First-principles data

Q: What does vdW-DF3-opt1 give for CaLaPd<sub>4</sub>Ge<sub>2</sub> [P-6m2] (remark: doubtful: it includes the strain energy of another functional's geometry)?
A: The E<sub>form</sub> is -0.7 eV atom⁻¹.

Q: What does r2SCAN+rVV10 give for Ta<sub>Zr</sub> in ZrTi<sub>4</sub>Mn [C2/m] (doped with 25% tantalum)?
A: The density of states N(E) averaged over approximately E<sub>F</sub> ± 0.4 eV is 0.894 states/eV per atom.

Task: estimate the DFT-HSE06 result for Co8Ni2Pt [C2/m].
Answer: calculated E<sub>gap</sub> 0.0 eV

Task: estimate the DFT-HSE06 result for VMo3 [Immm].
Answer: calculated E<sub>gap</sub> 0.0 eV

Task: estimate the DFT-HSE06 result for the delta-Al<sub>3</sub>Ni<sub>2</sub> (11-20) surface (slab thickness = 4.0 Å).
Answer: work function Φ 4.6 eV

Task: estimate the r2SCAN+SOC result for the YAlC (110) surface [Cmcm] (slab thickness = 16.2 Å).
Answer: work function Φ 3.2 eV

Q: What does DFT-PBEsol give for Co<sub>3</sub>Pt<sub>3</sub>Ni<sub>2</sub> [Immm]?
A: The lowest optical-branch frequency at the BZ center (negative for an imaginary mode) is 99.12 cm^-1.

Task: estimate the rVV10 result for a 2D sheet of LaHCl<sub>2</sub> [R3m] (thickness 1 layer).
Answer: ionization potential (IP) 7.7 eV

Q: What does DFT-PBEsol give for KTlCdSnTe<sub>4</sub> [I222] (remark: without LO-TO splitting)?
A: The ω<sub>max</sub>(Γ) is 185 cm^-1.

Q: What does HISS give for the (100) surface of Hg2ZnO3 [Cmc21] (15.8 Å film)?
A: The calculated E<sub>g</sub>^dir is 1.415 eV.

Q: What does DFT-PBEsol give for Hf<sub>2</sub>Mo<sub>3</sub>Ge<sub>4</sub> [P2<sub>1</sub>/c]?
A: The atomic volume is 16 Å³/atom.

Q: What does DFT-r2SCAN give for CoPdNi2 [P4/mmm]?
A: The density of states N(E) averaged over approximately E<sub>F</sub> ± 0.2 eV is 0.913 states/eV per atom, the average v<sub>F</sub> is 3.681 10⁵ m/s, the DOS spin polarization near E<sub>F</sub> is -63.33 % and the largest atomic spin magnetic moment is 2.068 μ_B.

Task: estimate the BEEF-vdW result for V<sub>Mo</sub><sup>×</sup> in Sc<sub>2</sub>MoCr [P4mm] (pure-element reservoirs, 32-atom supercell) (remark: doubtful: it includes the strain energy of another functional's geometry).
Answer: energy of formation 2.7 eV

Q: What does DFT-PBEsol give for Zn<sub>Al</sub> in Hf<sub>3</sub>RhCu<sub>2</sub>Al<sub>3</sub> [P31m] (1 out of 9)?
A: The density of states N(E) averaged over approximately E<sub>F</sub> ± 0.4 eV is 0.682 states/eV per atom.

Task: estimate the DFT-PBEsol result for He<sub>i</sub><sup>×</sup> in TlAlI<sub>4</sub> [P2<sub>1</sub>/c] (simulation box of 24 atoms).
Answer: calculated max. energy gap near E<sub>F</sub> 3.291 eV and calculated E<sub>gap</sub> (HOMO-LUMO) 3.291 eV

Q: What does DFT-r2SCAN give for ScAu<sub>3</sub>O<sub>6</sub> [P-1]?
A: The E<sub>form</sub> is -1.1 eV atom⁻¹.